Experiment gives OsSe2 (Pa-3) a = 5.946 Å (pyrite type, X-ray diffraction). According to r2SCAN meta-GGA, pyrite-type OsSe2 has a lattice parameter a of 5.976 Å.